Computed values

Calculations on WTe3Se8 in R-3m (at 3 GPa) with hybrid DFT (HSE06) yield a theoretical E_gap of 0.00 eV. With DFT (PBEsol), we obtain for AgMgO₃SV in #1 a theoretical E_gap of 1.74 eV. With Hartree-Fock+SOC, we obtain for AlBiIS₄Sb in #8 a theoretical E_gap of 6.64 eV. With GFN1-xTB (tight binding), we obtain for WNb3SSe7 in P3m1 (remark: doubtful: it relaxed to a cell whose proportions differ from the given one's by over 8%) a theoretical E_gap of 0.00 eV.